Computed values

transition-state theory on ωB97M-V//r2SCAN+rVV10 gives the reaction aniline → NHPh* + H* (by N-H scission, opening one of the surface's Si-O bonds) on dried amorphous SiO2 surface exposing strained Si sites (free OH density 1.4 nm⁻²) (1.45 nm² slab cell, gas phase at 10 Pa) (remark: r2SCAN+rVV10 missed its lab check on sticking probabilities; one patch of a glass that a learned potential made; the slab has a lower form) an Arrhenius activation energy of the reaction from the adsorbed state at 250 °C of 0.68 eV, a log10 of the first-order rate constant for reaction of the adsorbed species, in s⁻¹, at 250 °C of 6.5, a log10 of the rate constant of the reverse reaction in s⁻¹ at 250 °C of 4.1 and a log10(forward TOF / s⁻¹) at 250 °C, without the back reaction of 4.4. transition-state theory on optB88-vdW//r2SCAN+rVV10 gives the reaction O-H* + Ru(tmm)(CO)3 → O-Ru(CO)3(tmm·H)* (Ru(tmm)(CO)3 = tricarbonyl(trimethylenemethane)ruthenium) at a full inhibitor layer of butylphosphonic acid (bound by BuPO3H2 + OH* → PC4H10O3* + H2O; 1.4 per nm²), less one molecule per cell, on amorphous WO3 with 4.1 OH per nm² (a model of tungsten's native oxide) (1.46 nm² cell, gas at 10 Pa) (remark: not checked against measurements; from a constrained structure, not a true saddle; one patch of a glass that a learned potential made; with estimated vibrations) an Arrhenius activation energy of the reaction from the adsorbed state at 250 °C of 0.56 eV, a log10 of the first-order rate constant for reaction of the adsorbed species, in s⁻¹, at 250 °C of 7.6, a log10 of the rate constant of the reverse reaction in s⁻¹ at 250 °C of 2.1 and a log10(forward TOF / s⁻¹) at 250 °C, without the back reaction of 1.9. transition-state theory on rev-vdW-DF2//r2SCAN+rVV10 predicts that the reaction F* + aniline → NHPh* + HF on amorphous HfO2 with 6.7 F per nm² (1.19 nm² cell, gas at 10 Pa) (remark: this method missed its lab check on sticking probabilities; includes a rearrangement of the surface; one patch of a glass that a learned potential made; the slab has a lower form) has an Arrhenius activation energy of the reaction from the adsorbed state at 250 °C of 2.13 eV and a log10 of the first-order rate constant for reaction of the adsorbed species, in s⁻¹, at 250 °C of -8.0. transition-state theory on optB88-vdW//r2SCAN+rVV10 gives the reaction Ru(cymene)(chd) → C16H21Ru* + H* (by C-H scission; Ru(cymene)(chd) = (1,3-cyclohexadiene)(p-cymene)ruthenium) at a full inhibitor layer of bis(dimethylamino)dimethylsilane (bound by SiMe2(NMe2)2 → SiC6H17N2* + ½ H2; 1.9 per nm²) on bare Ru(0001) (1.57 nm² cell, gas at 10 Pa) (remark: not checked against measurements; an unconfirmed saddle; the inhibitors move aside, over an unknown barrier; with estimated vibrations) an Arrhenius activation energy of the reaction from the adsorbed state at 250 °C of 1.97 eV, a log10 of the first-order rate constant for reaction of the adsorbed species, in s⁻¹, at 250 °C of -6.7, a log10 of the rate constant of the reverse reaction in s⁻¹ at 250 °C of 8.5 and a base-10 logarithm of the reactive sticking coefficient, 250 °C of -17.5. transition-state theory on optB88-vdW//r2SCAN+rVV10 predicts that the reaction O-H* + Ru(EtCp)2 → O-Ru(EtCp)* + EtCpH (Ru(EtCp)2 = bis(ethylcyclopentadienyl)ruthenium) at a full inhibitor layer of ethanol (bound by EtOH + OH* → C2H5O* + H2O; 4.5 per nm²), less one molecule per cell, on m-ZrO2(-111) hydroxylated with 4.5 bridging OH nm⁻² (1.33 nm² slab cell, gas phase at 10 Pa) (remark: not checked against measurements; with estimated vibrations) has an Arrhenius activation energy of the reaction from the adsorbed state at 250 °C of 2.17 eV, a log10 of the first-order rate constant for reaction of the adsorbed species, in s⁻¹, at 250 °C of -8.4, a log10 of the rate constant of the reverse reaction in s⁻¹ at 250 °C of 7.9, an Arrhenius activation energy for product desorption into the gas phase at 250 °C of 1.12 eV, a log10 of the first-order rate constant for desorption of the gaseous product in s⁻¹ at 250 °C of 9.2 and a base-10 logarithm of the reactive sticking coefficient, 250 °C of -17.6. transition-state theory on r2SCAN+rVV10 gives the reaction HfCp2Me2 → Hf(C5H5)2Me* + Me* (HfCp2Me2 = bis(cyclopentadienyl)dimethylhafnium) at a full inhibitor layer of butanal (bound by butanal → C4H7O* + ½ H2; 4.0 per nm²), less one molecule per cell, on bare W(110) (1.48 nm² cell, gas at 10 Pa) (remark: not checked against measurements; a higher saddle may lie on the way; from a constrained structure, not a true saddle; other bonds change too; the inhibitors move aside, over an unknown barrier; the top may be a constrained point on the way into the layer; with estimated vibrations) an Arrhenius activation energy of the reaction from the adsorbed state at 250 °C of 0.58 eV, a log₁₀ of the Arrhenius prefactor for the surface reaction starting from the adsorbed state, in s⁻¹, at 250 °C of 12.1, a log10 of the first-order rate constant for reaction of the adsorbed species, in s⁻¹, at 250 °C of 6.4, a log10 of the rate constant of the reverse reaction in s⁻¹ at 250 °C of -4.1 and a base-10 logarithm of the reactive sticking coefficient, 250 °C of -3.4. transition-state theory on r2SCAN+rVV10 gives the reaction MoO2Cl2 → MoOCl2* + O* at a full inhibitor layer of methanethiol (bound by MeSH → CH3S* + ½ H2; 7.8 per nm²) on Mo(110) (clean surface) (1.54 nm² slab cell, gas phase at 10 Pa) (remark: not checked against measurements; from a constrained structure, not a true saddle; the adsorbed precursor is ionized, so this holds only at about one per cell; the top may be a constrained point on the way into the layer; with estimated vibrations) an Arrhenius activation energy of the reaction from the adsorbed state at 400 °C of 0.76 eV, a log₁₀ of the Arrhenius prefactor for the surface reaction starting from the adsorbed state, in s⁻¹, at 400 °C of 12.2, a log10 of the first-order rate constant for reaction of the adsorbed species, in s⁻¹, at 400 °C of 6.5 and a log10(forward TOF / s⁻¹) at 400 °C, without the back reaction of 2.1. transition-state theory on r2SCAN+rVV10 gives the reaction RuO4 → RuO4* (between the inhibitors) at a full inhibitor layer of butanoic acid (bound by nPrCOOH → C4H7O2* + ½ H2; 6.1 per nm²), less one molecule per cell, on Cu(111) (clean surface) (1.48 nm² slab cell, gas phase at 10 Pa) (remark: not checked against measurements; from a constrained structure, not a true saddle; the adsorbed precursor is ionized, so this holds only at about one per cell; the inhibitors move aside, over an unknown barrier; the top may be a constrained point on the way into the layer; with estimated vibrations) an Arrhenius activation energy of the reaction from the adsorbed state at 250 °C of 0.21 eV, a log₁₀ of the Arrhenius prefactor for the surface reaction starting from the adsorbed state, in s⁻¹, at 250 °C of 12.1 and a log10 of the first-order rate constant for reaction of the adsorbed species, in s⁻¹, at 250 °C of 10.0. transition-state theory on rev-vdW-DF2//r2SCAN+rVV10 gives the reaction OH* + aniline → NHPh* + H2O on TiN(111), with a full layer of O in the places of the next N, and H on one O in three (0.93 nm² cell, gas at 10 Pa) (remark: this method missed its lab check on sticking probabilities) an Arrhenius activation energy of the reaction from the adsorbed state at 250 °C of 3.34 eV, a log10 of the first-order rate constant for reaction of the adsorbed species, in s⁻¹, at 250 °C of -19.9, a log10 of the rate constant of the reverse reaction in s⁻¹ at 250 °C of -6.4 and a base-10 logarithm of the reactive sticking coefficient, 250 °C of -29.9. transition-state theory on r2SCAN+rVV10 predicts that the reaction [C6H6N]* + Mo(cht)(CO)3 → [C6H6N]Mo(cht)(CO)2* + CO (Mo(cht)(CO)3 = tricarbonyl(cycloheptatriene)molybdenum) at a full inhibitor layer of aniline (bound by aniline + OH* → C6H6N* + H2O; 4.5 per nm²), less one molecule per cell, on amorphous Al2O3 surface with an OH density of 7.2 nm⁻² (1.11 nm² slab cell, gas phase at 10 Pa) (remark: not checked against measurements; a spectator ligand has slipped on or left its metal; from a constrained structure, not a true saddle; one patch of a glass that a learned potential made; the slab has a lower form; with estimated vibrations) has an Arrhenius activation energy of the reaction from the adsorbed state at 250 °C of 2.24 eV, a log₁₀ of the Arrhenius prefactor for the surface reaction starting from the adsorbed state, in s⁻¹, at 250 °C of 11.8, a log10 of the first-order rate constant for reaction of the adsorbed species, in s⁻¹, at 250 °C of -9.7 and a base-10 logarithm of the reactive sticking coefficient, 250 °C of -21.8. transition-state theory on HSE06-D3(BJ)//r2SCAN+rVV10 gives the reaction Mo(CO)6 → Mo(CO)5* + CO at a full inhibitor layer of benzenethiol (bound by PhSH + NH2* → C6H5S* + NH3; 3.4 per nm²), less one molecule per cell, on amorphous Si3N4 film surface with NH2 and NH site densities of 4.3 and 4.3 nm⁻², respectively (1.16 nm² slab cell, gas phase at 10 Pa) (remark: not checked against measurements; an unconfirmed saddle; its edge-sharing tetrahedra may be unusually reactive; one patch of a glass that a learned potential made; the slab has a lower form; with estimated vibrations) an Arrhenius activation energy of the reaction from the adsorbed state at 250 °C of 1.44 eV, a log10 of the first-order rate constant for reaction of the adsorbed species, in s⁻¹, at 250 °C of -2.1, a log10 of the rate constant of the reverse reaction in s⁻¹ at 250 °C of 3.0 and a base-10 logarithm of the reactive sticking coefficient, 250 °C of -14.2. transition-state theory on r2SCAN+rVV10 gives the reaction NH2* + EtOH → OEt* + NH3 (EtOH = ethanol) on AlN(0001), with NH2 on three in four of the top Al atoms and NH3 on the rest (1.00 nm² cell, gas at 10 Pa) (remark: this method missed its lab check on sticking probabilities; an unconfirmed saddle; the polar slab has an unscreened field; with estimated vibrations) an Arrhenius activation energy of the reaction from the adsorbed state at 250 °C of 2.80 eV, a log₁₀ of the Arrhenius prefactor for the surface reaction starting from the adsorbed state, in s⁻¹, at 250 °C of 12.9, a log10 of the first-order rate constant for reaction of the adsorbed species, in s⁻¹, at 250 °C of -14.1 and a base-10 logarithm of the reactive sticking coefficient, 250 °C of -29.3.